First-principles data

trisilylamine adsorbed on TiN(111), with a full layer of O in the places of the next N, and H on one O in three (molecular adsorption, coverage 1.08 nm⁻²) was studied in vdW-DF2 (remark: not checked against measurements; an idealized termination), where its E_slab+ads − E_slab − E_ads,free equals -0.62 eV.
Within HSE06-D3//r2SCAN+rVV10, SiI₄ adsorbed on OH-terminated amorphous SiO₂ (4.1 OH nm⁻²) (molecular adsorption, coverage 0.69 nm⁻²) (remark: the same calculation in r2SCAN+rVV10 missed its lab check; one small patch, and a learned potential made the glass; the surface is metastable, as it has a lower form) is found to have an E_slab+ads − E_slab − E_ads,free of -1.15 eV.
Within r2SCAN+rVV10, CH₂F₂ on F-terminated monoclinic HfO₂(1̄11), 18.3 F per nm² (molecular adsorption, coverage 0.76 nm⁻²) (remark: not checked against measurements; the surface is metastable, as it has a lower form) is found to have an E_slab+ads − E_slab − E_ads,free of -0.53 eV.
Within RPBE-D3//r2SCAN+rVV10, SiMe3(NMe2) adsorbed on amorphous Al2O3 with 7.2 OH per nm² (molecular adsorption, coverage 0.90 nm⁻²) (remark: not checked against measurements; one small patch, and a learned potential made the glass; the surface is metastable, as it has a lower form) is found to have an E_slab+ads − E_slab − E_ads,free of -1.13 eV.
Within optB88-vdW//rev-vdW-DF2, CH₄ on the (110) surface of molybdenum precovered with 7.1 CH₃ species per nm² (1.12 nm² surface supercell) (remark: the same calculation in rev-vdW-DF2 missed its lab check on clean surfaces) is found to have a chemisorption or physisorption energy (negative if bound) of -0.08 eV and a change in adsorption energy relative to the clean surface (positive = weaker binding) of 0.08 eV.
IrO2 adsorbed on Ir(111) was studied in RPBE//rev-vdW-DF2 (remark: the same calculation in rev-vdW-DF2 missed its lab check), where its chemisorption or physisorption energy (negative if bound) equals -3.12 eV and its formation energy relative to Ir(s), H₂O(g) and H₂(g) equals 2.42 eV.
the SiCl₃I adsorbate on the silicon-terminated (111) face of C54-structured TiSi₂ already covered by 8.8 additional silicon atoms per square nanometer (1.36 nm² surface supercell) was studied in optB88-vdW//rev-vdW-DF2 (remark: the same calculation in rev-vdW-DF2 missed its lab check on clean surfaces), where its chemisorption or physisorption energy (negative if bound) equals -0.61 eV and its change in adsorption energy relative to the clean surface (positive = weaker binding) equals -0.03 eV.
WF₆/Ru(0001), clean surface (molecular adsorption, coverage 0.99 nm⁻²) was studied in r2SCAN+rVV10 (remark: this method missed its lab check), where its E_slab+ads − E_slab − E_ads,free equals -1.29 eV.
SiMe2Cl2 adsorbed on bare W(110) (molecular adsorption, coverage 0.88 nm⁻²) was studied in vdW-DF2 (remark: the same calculation in r2SCAN+rVV10 missed its lab check; at best metastable, as a reacted form is lower in r2SCAN+rVV10), where its E_slab+ads − E_slab − E_ads,free equals -0.42 eV.
Within optB88-vdW//rev-vdW-DF2, MoO₂/MoSi₂(110) (tetragonal phase, Mo/Si-terminated) (remark: the same calculation in rev-vdW-DF2 missed its lab check) is found to have a chemisorption or physisorption energy (negative if bound) of -5.44 eV and a formation energy relative to Mo(s), H₂O(g) and H₂(g) of -1.46 eV.
(CH₃)₂NNH₂ on the (111) surface of rhodium precovered with 7.9 NH species per nm² (1.01 nm² surface supercell) was studied in rev-vdW-DF2 (remark: this method missed its lab check on clean surfaces), where its chemisorption or physisorption energy (negative if bound) equals -0.66 eV.
SiCl3N(C(CH3)(NCH3))(CH3) adsorbed on Si-terminated NiSi2(111) was studied in rev-vdW-DF2 (remark: this method missed its lab check; a lower, chelated state may have been missed), where its chemisorption or physisorption energy (negative if bound) equals -0.58 eV and its formation energy referenced to gas-phase CH₄, NH₃, SiH₄, HCl and H₂ equals 0.88 eV.